crystal & case & theory & ¹⁷O quadrupole coupling constant [MHz] & site spin magnetisation (Voronoi-cell integration) [electrons] \\
\hline
wurtzite ZnO & silver incorporated on the zinc sublattice adjacent to magnesium incorporated on the zinc sublattice, charge +1, spin 1, about C1 symmetry, nucleus: O with 3 Zn at 2.02 to 2.03 Å and 1 Ag at 2.13 Å, 2.13 Å from the atom with the most spin, mean of 2 alike & r2SCAN on HSE06 geometries & -4.72 & 0.304 \\